compound & space group & case & theory & remark & result \\
\hline
BaPdGeSi2 & I4mm & (100) surface, 8.8 Å film & DFT-PBEsol & doubtful & density of electronic states g(E) within roughly 0.2 eV on either side of the Fermi level 0.393 states/eV per atom \\
Rb2IrO2F4 & C2/m & (110) surface, 10.3 Å film & DFT-PBEsol & - & density of electronic states g(E) within roughly 0.2 eV on either side of the Fermi level 0.569 states/eV per atom; near-E$_{F}$ spin polarization 99.01 %; maximum local spin moment 0.335 μ_B \\
(101)-oriented Fe$_{2}$Ni$_{2}$PdPt surface & P4/mmm, no. 123 & film thickness 5.1 Å & HSE12s & doubtful: the run may have ended in a false, metastable or unconverged electronic or spin state & density of electronic states g(E) within roughly 0.2 eV on either side of the Fermi level 0.315 states/eV per atom; near-E$_{F}$ spin polarization -12.45 %; maximum local spin moment 3.503 μ_B \\
(100)-oriented CoFe$_{3}$Mn surface & Cmmm, no. 65 & film thickness 7.9 Å & HISS & doubtful: the cells may be in different spin or electronic states, so their differences needn't come from the stated change & density of electronic states g(E) within roughly 0.2 eV on either side of the Fermi level 0.143 states/eV per atom; near-E$_{F}$ spin polarization 47.93 % \\
(100)-oriented As$_{2}$SeSiY$_{4}$ surface & I$\bar{4}$m2, no. 119 & film thickness 8.6 Å & DFT (r2SCAN) & - & density of electronic states g(E) within roughly 0.2 eV on either side of the Fermi level 0.102 states/eV per atom \\
NiPPd & - & (100) film, thickness: approx. 14 Å, indexing: ordered cell, substitution: Mn for outermost Ni & hybrid DFT (HSE06) & - & density of electronic states g(E) within roughly 0.2 eV on either side of the Fermi level 0.301 states/eV per atom; near-E$_{F}$ spin polarization -2.89 %; maximum local spin moment 3.730 μ_B \\
(10$\bar{1}$0)-oriented Mn$_{2}$Nb Laves phase surface & - & film thickness 8.2 Å & hybrid DFT (HSE06) & - & density of electronic states g(E) within roughly 0.2 eV on either side of the Fermi level 0.779 states/eV per atom \\
(100)-oriented Mo$_{2}$N$_{3}$Ti$_{2}$ surface & I4/mmm, no. 139 & film thickness 10.5 Å & vdW-DF3-opt1 & - & density of electronic states g(E) within roughly 0.2 eV on either side of the Fermi level 0.534 states/eV per atom \\
AgAu$_{4}$Pd$_{4}$ & I4/mmm, no. 139 & - & rev-vdW-DF2 & - & density of electronic states g(E) within roughly 0.2 eV on either side of the Fermi level 0.641 states/eV per atom \\
(100)-oriented Ga$_{2}$In$_{3}$Sn$_{2}$ surface & C2/m, no. 12 & film thickness 15.3 Å & PBEsol+D3(BJ) & doubtful & density of electronic states g(E) within roughly 0.2 eV on either side of the Fermi level 0.397 states/eV per atom \\
Fe5Ir & P4/mmm & (101) surface, 10.7 Å film & optB88-vdW & - & density of electronic states g(E) within roughly 0.2 eV on either side of the Fermi level 1.059 states/eV per atom; near-E$_{F}$ spin polarization -8.36 %; maximum local spin moment 3.126 μ_B \\
NbWMo2 & F-43m & (110) surface, 4.5 Å film & MS-PBEl & - & density of electronic states g(E) within roughly 0.2 eV on either side of the Fermi level 1.015 states/eV per atom \\
Al$_{5}$Rh$_{4}$Ru & P4/mmm, no. 123 & - & DFT (LDA) & - & density of electronic states g(E) within roughly 0.2 eV on either side of the Fermi level 0.228 states/eV per atom \\
Ni6AuZn5 & P2/m & (001) surface, 18.7 Å film & BEEF-vdW & - & density of electronic states g(E) within roughly 0.2 eV on either side of the Fermi level 0.410 states/eV per atom \\
Np2Ni2In & P4/mbm & - & HSEsol & not the ground state & density of electronic states g(E) within roughly 0.2 eV on either side of the Fermi level 0.615 states/eV per atom; near-E$_{F}$ spin polarization 31.76 %; maximum local spin moment 3.540 μ_B \\
(101)-oriented Co$_{5}$CuGa$_{4}$ surface & P4/mmm, no. 123 & film thickness 11.1 Å & hybrid DFT (HSE06) & - & density of electronic states g(E) within roughly 0.2 eV on either side of the Fermi level 0.224 states/eV per atom; near-E$_{F}$ spin polarization 0.86 %; maximum local spin moment 1.968 μ_B \\
(001)-oriented CoFeNi$_{3}$ surface & Cmcm, no. 63 & film thickness 3.5 Å & DFT-PBEsol & - & density of electronic states g(E) within roughly 0.2 eV on either side of the Fermi level 1.111 states/eV per atom; near-E$_{F}$ spin polarization -65.30 %; maximum local spin moment 2.936 μ_B \\
CaPb & P4/mmm & (110) surface, 10.1 Å film & DFT (r2SCAN) & doubtful & density of electronic states g(E) within roughly 0.2 eV on either side of the Fermi level 0.435 states/eV per atom \\
(010)-oriented Ni$_{3}$PtSi$_{4}$ surface & P2$_{1}$/m, no. 11 & film thickness 3.4 Å & r2SCAN+rVV10 & - & density of electronic states g(E) within roughly 0.2 eV on either side of the Fermi level 0.426 states/eV per atom \\
InRh$_{3}$ & I4/mmm, no. 139 & - & DFT (r2SCAN) & - & density of electronic states g(E) within roughly 0.2 eV on either side of the Fermi level 0.959 states/eV per atom; avg. Fermi velocity v$_{F}$ 1.986 10⁵ m/s \\
AgGaZn & - & (11-20) film, thickness ≈ 9 Å, Au substituted for the outermost Ag & DFT (r2SCAN) & doubtful & density of electronic states g(E) within roughly 0.2 eV on either side of the Fermi level 0.272 states/eV per atom \\
(100)-oriented Ge$_{2}$LaRu$_{2}$ surface & I4/mmm, no. 139 & film thickness 8.5 Å & r2SCAN+SOC & - & density of electronic states g(E) within roughly 0.2 eV on either side of the Fermi level 0.822 states/eV per atom \\
(100)-oriented GaIrZr$_{4}$ surface & I422, no. 97 & film thickness 6.6 Å & hybrid DFT (HSE06) & - & density of electronic states g(E) within roughly 0.2 eV on either side of the Fermi level 0.605 states/eV per atom \\
(100)-oriented Ag$_{2}$La$_{2}$O$_{5}$ surface & C2/m, no. 12 & film thickness 18.4 Å & AM05 & - & density of electronic states g(E) within roughly 0.2 eV on either side of the Fermi level 0.311 states/eV per atom \\
(110)-oriented Heusler Pd$_{2}$ScSn surface & - & film thickness 6.9 Å & DFT-PBEsol & - & density of electronic states g(E) within roughly 0.2 eV on either side of the Fermi level 0.473 states/eV per atom \\
(10$\bar{1}$0)-oriented Ga$_{3}$Ge$_{2}$La$_{3}$Pd surface & P$\bar{6}$2m, no. 189 & film thickness 12.5 Å & DFT (r2SCAN) & - & density of electronic states g(E) within roughly 0.2 eV on either side of the Fermi level 0.495 states/eV per atom \\
(100)-oriented BaGeIrSn surface & P4/nmm, no. 129 & film thickness 8.4 Å & hybrid DFT (HSE06) & doubtful & density of electronic states g(E) within roughly 0.2 eV on either side of the Fermi level 0.329 states/eV per atom \\
(11$\bar{2}$0)-oriented AgBiSn surface & R$\bar{3}$m, no. 166 & film thickness 6.7 Å & DFT-PBEsol & doubtful & density of electronic states g(E) within roughly 0.2 eV on either side of the Fermi level 0.440 states/eV per atom \\
(110)-oriented Ge$_{2}$Zn$_{2}$Zr surface & Cmcm, no. 63 & film thickness 11.2 Å & DFT (r2SCAN) & - & density of electronic states g(E) within roughly 0.2 eV on either side of the Fermi level 0.368 states/eV per atom \\
Al$_{5}$IrRh$_{4}$ & P4/mmm, no. 123 & - & hybrid DFT (HSE06) & - & density of electronic states g(E) within roughly 0.2 eV on either side of the Fermi level 0.158 states/eV per atom \\
FePdSi$_{2}$Y & I$\bar{4}$m2, no. 119 & - & DFT-PBEsol & - & density of electronic states g(E) within roughly 0.2 eV on either side of the Fermi level 0.571 states/eV per atom; G$_{VRH}$ 90.13 GPa; Hill Young's modulus E$_{H}$ 226.3 GPa; C$_{11}$ 245.7 GPa; C$_{12}$ 110.7 GPa; C$_{13}$ 103.2 GPa \\
CoNi2Al4 & R-3m & (0001) surface, 6.5 Å film & rev-vdW-DF2 & - & density of electronic states g(E) within roughly 0.2 eV on either side of the Fermi level 0.276 states/eV per atom \\